{"compound": "baddeleyite-type hafnia", "system": "arsenic substituting for hafnium (AsHf), total magnetic moment 0 μB for q = +1 and 1 μB for q = 0", "method": "DD-r2SCAN", "remark": "one charge is never the lowest (negative U); the host also self-traps holes; such values missed their lab check", "photoluminescence linewidth at 0 K for recombination of a valence-band hole with the defect in charge state 0 [eV]": 0.49}
{"compound": "wurtzite gallium nitride", "system": "gold substituting for gallium (AuGa), total magnetic moment 1 μB for q = -1 and 0 μB for q = -2", "method": "HSE06", "remark": "such values missed their lab check", "0 K emission peak width (FWHM) for capture of a CBM electron by the -1 charge state [eV]": 0.33, "photoluminescence linewidth at 0 K for recombination of a valence-band hole with the defect in charge state -2 [eV]": 0.32}
{"compound": "beta-silicon nitride", "system": "iron at an interstitial site (Fe_i), total magnetic moment 2 μB for q = -2 and 1 μB for q = -3", "method": "HISS", "remark": "the same atoms are lower as another defect; may be a broken-symmetry spin state; such values missed their lab check", "photoluminescence linewidth at 0 K for recombination of a valence-band hole with the defect in charge state -3 [eV]": 0.50}
{"compound": "monoclinic gallium(III) oxide", "system": "nitrogen substituting for oxygen (NO), 3-coordinate O site, mean O–Ga bond length 1.91 Å, spin-only moments 1 μB (charge +2) and 0 μB (charge +1), charge +1 in a higher-lying local minimum", "method": "DD-r2SCAN", "remark": "the host also self-traps holes; such values missed their lab check", "photoluminescence linewidth at 0 K for recombination of a valence-band hole with the defect in charge state +1 [eV]": 0.59}
{"compound": "4H-silicon carbide", "system": "molybdenum substituting for silicon (MoSi), Si(k) site, total magnetization 0 μ_B (q = +2) and 1 μ_B (q = +1)", "method": "HISS", "remark": "such values missed their lab check", "0 K emission peak width (FWHM) for capture of a CBM electron by the +2 charge state [eV]": 0.43}
{"compound": "α-quartz silica", "space_group": "P3_221", "system": "palladium substituting for silicon (PdSi), total magnetic moment 1 μB for q = +1 and 2 μB for q = 0", "method": "HSE06", "remark": "the spin is unsure; a lower state was found; such values missed their lab check", "0 K emission peak width (FWHM) for capture of a CBM electron by the +1 charge state [eV]": 0.59}
{"compound": "diamond cubic silicon", "system": "substitutional niobium (NbSi), total magnetic moment 1 μB for q = 0 and 2 μB for q = -1", "method": "DD-r2SCAN", "remark": "such values missed their lab check", "0 K emission peak width (FWHM) for capture of a CBM electron by the 0 charge state [eV]": 0.07, "photoluminescence linewidth at 0 K for recombination of a valence-band hole with the defect in charge state -1 [eV]": 0.07}
{"compound": "sapphire (aluminum oxide)", "system": "phosphorus substituting for oxygen (PO), spin-polarized, total moment 1 μB at charge state +2 and 0 μB at charge state +1, not the lowest-energy structure but a metastable one at charge state +1", "method": "r2SCAN", "remark": "one charge is never the lowest (negative U); such values missed their lab check", "0 K emission peak width (FWHM) for capture of a CBM electron by the +2 charge state [eV]": 0.72}